Calculated properties

Task: estimate the PBEsol result for SnPb<sub>4</sub>Se<sub>5</sub> (#12).
Answer: cell length a 7.430 Å, lattice constant b 4.288 Å and length of lattice vector c 17.71 Å

Q: What does PBE give for Au substituting for Ag (next to 9 Ag and 3 In) in InAg<sub>3</sub> (#187) (16.7% Au-doped)?
A: The cell length a is 3.085 Å, the length of lattice vector c is 9.443 Å, the mean dopant–neighbour distance over the 12 closest atoms is 3.013 Å and the volumetric strain based on volume per atom is -0.109 %.

Q: What does r2SCAN give for Ni3Zn2O8 (P63mc)?
A: The cell length a is 5.676 Å and the length of lattice vector c is 9.068 Å.

Task: estimate the r2SCAN+D3(BJ) result for SnZrS<sub>2</sub>Se<sub>2</sub> (#6).
Answer: cell length a 6.079 Å, lattice constant b 3.729 Å, length of lattice vector c 6.541 Å, crystal density 4.839 g/cc, mean nearest-neighbour distance 2.591 Å and conventional-cell β 91.37 deg

Task: estimate the PBE+D3(BJ) result for As substituting for Se (site 4 of 4) in TaSSe (#156) (6.25% As-doped).
Answer: cell length a 3.361 Å, length of lattice vector c 24.61 Å, mean dopant–neighbour distance over the 3 closest atoms 2.625 Å and volumetric strain based on volume per atom -0.285 %

Task: estimate the PBEsol result for In<sub>5</sub>As<sub>3</sub>Sb<sub>2</sub> (#8).
Answer: cell length a 7.677 Å, lattice constant b 4.432 Å and length of lattice vector c 18.27 Å

Task: estimate the PBEsol result for Cl substituting for Se (next to 6 W) in TiWBSe (P-6m2) (1 in 8).
Answer: cell length a 3.285 Å, length of lattice vector c 11.77 Å, mean dopant–neighbour distance over the 6 closest atoms 2.795 Å and volumetric strain based on volume per atom 0.310 %

Q: What does PBEsol give for a sheet of HfZrSn2Se8?
A: The cell length a is 3.706 Å, the lattice constant b is 6.671 Å, the mean nearest-neighbour distance is 2.675 Å, the thickness t measured between outermost atomic centres is 3.189 Å, the avg. distance from Hf to its 6 NNs is 2.665 Å and the avg. distance from Zr to its 6 NNs is 2.688 Å.

Q: What does PBE give for P substituting for Si (site 1 of 2) in TiSi<sub>2</sub>TaC<sub>4</sub> (#156) (12.5% P-doped)?
A: The cell length a is 3.191 Å, the length of lattice vector c is 10.99 Å, the mean dopant–neighbour distance over the 4 closest atoms is 1.859 Å and the volumetric strain based on volume per atom is -0.484 %.

Task: estimate the PBE result for a film, in (10-10) orientation, of TaBaS<sub>3</sub> (thickness t ≈ 12 Å).
Answer: cell length a 5.733 Å, lattice constant b 6.935 Å, mean nearest-neighbour distance 2.634 Å and thickness t measured between outermost atomic centres 10.13 Å

Q: What does PBEsol give for Ge substituting for P (site 2 of 3) in In2Al2P3Sb (Pm) (1 in 12)?
A: The cell length a is 5.868 Å, the lattice constant b is 4.131 Å, the length of lattice vector c is 8.262 Å, the mean dopant–neighbour distance over the 4 closest atoms is 2.508 Å and the volumetric strain based on volume per atom is 0.803 %.

Task: estimate the PBEsol result for Bi substituting for Sn (site 1 of 2) in Pb<sub>3</sub>Sn<sub>2</sub>Ge<sub>5</sub> (#160) (25% Bi-doped).
Answer: cell length a 4.515 Å, length of lattice vector c 53.07 Å, mean dopant–neighbour distance over the 4 closest atoms 2.786 Å and volumetric strain based on volume per atom 2.683 %

Q: What does rVV10 give for AgBP2S6 (C2)?
A: The cell length a is 5.602 Å, the lattice constant b is 11.83 Å, the length of lattice vector c is 6.524 Å, the crystal density is 2.932 g/cc, the mean nearest-neighbour distance is 2.059 Å and the conventional-cell β is 102.4 deg.

Q: What does PBE give for CuHgLa<sub>2</sub>Sb<sub>4</sub> (#115)?
A: The cell length a is 4.491 Å, the length of lattice vector c is 10.60 Å, the crystal density is 7.991 g/cc, the mean nearest-neighbour distance is 3.072 Å and the avg. distance from Hg to its 12 NNs is 3.219 Å.

In the lab, Pt2Sr (Fd-3m) shows a = 7.742 Å (Cu2Mg type (C15), X-ray diffraction).
Task: estimate the PBE result for cubic Laves phase Pt<sub>2</sub>Sr.
Answer: cell length a 7.880 Å

Q: What does PBEsol give for Al<sub>6</sub>VY (#107)?
A: The cell length a is 3.994 Å, the length of lattice vector c is 16.82 Å, the crystal density is 3.734 g/cc, the mean nearest-neighbour distance is 2.754 Å and the minimum atomic pair distance r<sub>min</sub> is 2.695 Å.